Computed values

At the r²SCAN level, Cu3InS4 in I-42m shows an absorption of a small sphere in water (400 to 700 nm) of 6.7 μm²/μm³ and an absorption of a small sphere in water (700 to 1350 nm) of 36 μm²/μm³.
According to r²SCAN, TiV5Mo2 in I4/mmm has an absorption of a small sphere in water (400 to 700 nm) of 11 μm²/μm³ and an absorption of a small sphere in water (700 to 1350 nm) of 4.6 μm²/μm³.
At the r²SCAN level, Sr2Ag6ZnGa in C2/m shows an absorption of a small sphere in water (400 to 700 nm) of 31 μm²/μm³ and an absorption of a small sphere in water (700 to 1350 nm) of 4.3 μm²/μm³.
At the r²SCAN level, Y5ZrIr6 in Cmmm shows an absorption of a small sphere in water (400 to 700 nm) of 21 μm²/μm³ and an absorption of a small sphere in water (700 to 1350 nm) of 4.9 μm²/μm³.
According to r²SCAN, Sr2RhPdZn in Imm2 has an absorption of a small sphere in water (400 to 700 nm) of 21 μm²/μm³ and an absorption of a small sphere in water (700 to 1350 nm) of 7.8 μm²/μm³.
According to r²SCAN, Ni2TiIn in P4/mmm has an absorption of a small sphere in water (400 to 700 nm) of 10 μm²/μm³ and an absorption of a small sphere in water (700 to 1350 nm) of 5.7 μm²/μm³.
According to r²SCAN, SrRuRhB2 in I-4m2 has an absorption of a small sphere in water (400 to 700 nm) of 13 μm²/μm³ and an absorption of a small sphere in water (700 to 1350 nm) of 7.4 μm²/μm³.
According to r²SCAN, MgNb3Ru4 in I4/mmm has an absorption of a small sphere in water (400 to 700 nm) of 7.1 μm²/μm³ and an absorption of a small sphere in water (700 to 1350 nm) of 3.2 μm²/μm³.
According to r²SCAN, ScHfZn3 in Cmcm has an absorption of a small sphere in water (400 to 700 nm) of 22 μm²/μm³ and an absorption of a small sphere in water (700 to 1350 nm) of 6.5 μm²/μm³.
According to r²SCAN, Mg6Pd5Cu in Immm has an absorption of a small sphere in water (400 to 700 nm) of 31 μm²/μm³ and an absorption of a small sphere in water (700 to 1350 nm) of 1.7 μm²/μm³.
At the r²SCAN level, VMo in Imma shows an absorption of a small sphere in water (400 to 700 nm) of 10 μm²/μm³ and an absorption of a small sphere in water (700 to 1350 nm) of 3.6 μm²/μm³.
At the r²SCAN level, YZrRh in Pmmn shows an absorption of a small sphere in water (400 to 700 nm) of 16 μm²/μm³ and an absorption of a small sphere in water (700 to 1350 nm) of 5.2 μm²/μm³.
At the r²SCAN level, HfPd5 in Cmmm shows an absorption of a small sphere in water (400 to 700 nm) of 11 μm²/μm³ and an absorption of a small sphere in water (700 to 1350 nm) of 4.9 μm²/μm³.
According to r²SCAN, SrPdGa3 in I4mm has an absorption of a small sphere in water (400 to 700 nm) of 25 μm²/μm³ and an absorption of a small sphere in water (700 to 1350 nm) of 3.4 μm²/μm³.
According to r²SCAN, IrPt2Zn5 in I4/mmm has an absorption of a small sphere in water (400 to 700 nm) of 21 μm²/μm³ and an absorption of a small sphere in water (700 to 1350 nm) of 4.5 μm²/μm³.
At the r2SCAN+U level, Cu6FeO8 in Fm-3m shows an absorption of a small sphere in water (400 to 700 nm) of 11 μm²/μm³ and an absorption of a small sphere in water (700 to 1350 nm) of 6.6 μm²/μm³.